Calculated properties

DFT (r2SCAN) run on P_Si–H complex near the Si(001)/Si₂N₂O interface, 3.5 Å from interface 1 on the Si side (remark: one site in one model; this method missed its lab check) finished: r(Si-H) at charge +2 = 1.493 angstrom, Si-H stretch harmonic vibrational frequency in the +2 charge state = 2118 cm⁻¹, anharmonic ν̃(Si–H) stretch, charge state +2 = 2027 cm⁻¹, harmonic vibrational frequency of the Si-D stretch, charge +2 = 1524 cm⁻¹, anharmonic Si-D stretch wavenumber at charge state +2 = 1477 cm⁻¹
DFT (r2SCAN) run on non-crystalline In-Zn oxide of metal composition In:Zn = 1:3, O atom (bonded to 2 In and 2 Zn; 2.56 Å from the defect) at interstitial H (charge -1; as a hydroxyl; nearest metals Zn at 2.5 Å, Zn at 2.6 Å, Zn at 2.7 Å, Zn at 2.7 Å and In at 2.9 Å) (remark: not checked against measurements; a learned potential made the glass; it may ionize in a larger cell; metals trap two of the electrons, and in HSE06 such forms are almost never as stable as charge +1; includes a lasting rearrangement of the glass; without the cell's charged background, about 0.2 eV higher per unit of positive charge; with the core hole its sign may differ) finished: initial-state O 1s core-level shift (CLS) from the mean O binding energy in the defect-free film = -0.32 eV, defect-induced initial-state shift in the O 1s binding energy of the same atom = -0.03 eV